Simulation summary

At the r²SCAN+rVV10 level, the reaction AsH3(g) + CH3* → AsH2* + CH4(g) (exchange with a surface group; the molecule's H atom bonds to the surface group's C atom, and the rest of the molecule stays on the surface) at a surface In atom on otherwise bare InP(111)A-(2 × 2) surface (with an H-terminated P neighbour, 1.80 nm² supercell) shows a d(H–C) at the TS (bond formed) of 1.52 Å, a TS bond length of the As–H bond that is cleaved of 1.77 Å, a TS bond length of the In–C bond that is cleaved of 2.37 Å and a lower bound on the size of the imaginary frequency along the reaction coordinate at the TS of 1087 cm^-1. At the r²SCAN+rVV10 level, the reaction N-H* + Al(iBu)3 → N-Al(iBu)2* + isobutane (first ligand exchange) on NH$_{2}$/NH-terminated β-Si$_{3}$N$_{4}$(0001) (6.0 and 6.0 nm⁻², respectively) (lateral cell size 1.50 nm²) shows a TS bond length of the new H-C bond of 1.43 Å, a TS bond length of the new Al-N bond of 1.92 Å, a TS bond length of the scissile N-H bond of 1.36 Å, a TS bond length of the scissile Al-C bond of 2.19 Å and a lower limit for the imaginary reaction-coordinate frequency of the activated complex of 1364 cm^-1. At the r²SCAN+rVV10 level, the reaction O-H* + La(iPrCp)3 → O-La(iPrCp)2* + iPrCpH (first ligand exchange) on α-cristobalite SiO$_{2}$(101) with a single-silanol surface concentration of 4.9 × 10¹⁴ cm⁻² (lateral cell size 1.63 nm²) (remark: crowded by its periodic images) shows a TS bond length of the new H-C bond of 1.37 Å, a TS bond length of the new La-O bond of 2.46 Å, a TS bond length of the scissile O-H bond of 1.28 Å, a La-C distance at the transition state (a bond that the reaction breaks, shortest of 5) of 2.88 Å, a La-C distance at the transition state (a bond that the reaction breaks, longest of 5) of 3.10 Å and a lower limit for the imaginary reaction-coordinate frequency of the activated complex of 1146 cm^-1. According to r²SCAN+rVV10, the reaction AsH2C(CH3)3(g) + CH3* → AsHC(CH3)3* + CH4(g) (exchange with a surface group; the molecule's H atom bonds to the surface group's C atom, and the rest of the molecule stays on the surface) at a surface Ga atom on GaP(110) slab, otherwise clean (a neighbouring P is H-terminated, 1.25 nm² supercell) has a TS bond length of the new H-C bond of 1.50 Å, a TS bond length of the scissile As-H bond of 1.86 Å, a TS bond length of the scissile Ga-C bond of 2.18 Å and a lower limit for the imaginary reaction-coordinate frequency of the activated complex of 1239 cm^-1.